Computed values

rev-vdW-DF2 gives the band of the Si-C stretch of C bonded to two C and Si (mixed with the C-C stretch of CH bonded to two C; bend of CH bonded to two C; one mode per cell) at the reacting site after the step O-H* + SiPh(OMe)3 → O-SiPh(OMe)2* + MeOH on amorphous SiO2 with a surface OH density of 4.1 nm⁻² (A_cell = 1.5 nm²) (remark: not checked against measurements; one small patch, and a learned potential made the glass; the product may have lower forms) an IR intensity per cell with the field normal to the surface of 15 km/mol.